Computed values

An O atom (bonded to 4 In; 3.52 Å from the defect) at interstitial H (charge +1; as a hydroxyl; nearest metals Ga at 2.4 Å, In at 2.5 Å, In at 2.7 Å, In at 2.9 Å and In at 3.0 Å) in am-InGaZnO₄ was studied in DFT-r2SCAN (remark: such values missed their lab check; a learned potential made the glass), where its quadrupole coupling C_Q of ¹⁷O equals -1.98 MHz and its field-gradient asymmetry η equals 0.80.
Within DFT-r2SCAN, an O atom (bonded to 2 In and 1 Zn; 3.61 Å from the defect) at an O vacancy (charge +2; the missing O was bonded to 1 Ga and 2 Zn; nearest metals Zn at 1.9 Å, Zn at 2.1 Å, Ga at 2.6 Å, Ga at 3.1 Å and Zn at 3.2 Å) in In-Ga-Zn oxide (amorphous, 1:1:2 metal atomic ratio) (remark: such values missed their lab check; a learned potential made the glass) is found to have a quadrupole coupling C_Q of ¹⁷O of 5.15 MHz and a field-gradient asymmetry η of 0.60.
An O atom (bonded to 2 In, 1 Ga and 1 Zn at 1.88 to 2.25 Å) in In-Ga-Zn oxide (amorphous, 3:1:2 metal atomic ratio) (quenched structure 7, no defects) was studied in HSE06 on r2SCAN geometries (remark: such values missed their lab check; a learned potential made the glass), where its quadrupole coupling C_Q of ¹⁷O equals 1.71 MHz.
Within LAK on r2SCAN geometries, an O atom (bonded to 2 In and 1 Zn; 3.35 Å from the defect) at interstitial H (charge +1; as a hydroxyl; nearest metals Ga at 2.4 Å, Zn at 2.6 Å, In at 2.6 Å, Ga at 3.1 Å and Ga at 3.5 Å) in In-Ga-Zn oxide (amorphous, 1:1:4 metal atomic ratio) (remark: such values missed their lab check; a learned potential made the glass) is found to have a quadrupole coupling C_Q of ¹⁷O of 5.47 MHz.
Within DFT-r2SCAN, an O atom (bonded to 3 Ga; 3.67 Å from the defect) at an O vacancy holding one H (charge -1; as H on metal; the missing O was bonded to 3 Ga; nearest metals Ga at 1.8 Å, Ga at 1.9 Å, Ga at 2.4 Å, Ga at 3.3 Å and Ga at 3.6 Å) in amorphous Ga2O3 (remark: such values missed their lab check; a learned potential made the glass; metals trap two of the electrons, and in HSE06 such forms are almost never as stable as charge +1) is found to have a quadrupole coupling C_Q of ¹⁷O of 4.08 MHz and a field-gradient asymmetry η of 0.09.
An O atom (bonded to 1 In, 1 Ga and 1 Zn; 2.96 Å from the defect) at an O vacancy (charge 0; the missing O was bonded to 1 In, 1 Ga and 1 Zn; nearest metals Zn at 1.5 Å, Ga at 1.7 Å, In at 2.1 Å, Ga at 2.9 Å and Zn at 3.5 Å) in In-Ga-Zn oxide (amorphous, 2:1:1 metal atomic ratio) was studied in HSE06 on r2SCAN geometries (remark: such values missed their lab check; a learned potential made the glass), where its quadrupole coupling C_Q of ¹⁷O equals 4.26 MHz.
Within HSE06 on r2SCAN geometries, an O atom (bonded to 1 Ga and 2 Zn; 2.78 Å from the defect) at an O vacancy (charge +2; the missing O was bonded to 2 In, 1 Ga and 1 Zn; nearest metals In at 2.4 Å, In at 2.5 Å, Zn at 2.6 Å, Ga at 2.8 Å and Zn at 2.9 Å) in In-Ga-Zn oxide (amorphous, 2:1:3 metal atomic ratio) (remark: such values missed their lab check; a learned potential made the glass) is found to have a quadrupole coupling C_Q of ¹⁷O of 4.83 MHz.
Within DFT-r2SCAN, an O atom (neighbours Ga at 1.80 Å (which has 4 O), Ga at 1.82 Å (3 O), In at 2.16 Å (6 O); 2.61 Å from the defect) at an O vacancy holding one H (charge +1; as H on metal; the missing O was bonded to 1 In and 2 Ga; nearest metals Ga at 1.9 Å, Ga at 1.9 Å, In at 2.7 Å, Zn at 3.4 Å and In at 3.5 Å) in In-Ga-Zn oxide (amorphous, 1:3:2 metal atomic ratio) (remark: such values missed their lab check; a learned potential made the glass) is found to have a quadrupole coupling C_Q of ¹⁷O of 4.79 MHz and a field-gradient asymmetry η of 0.54.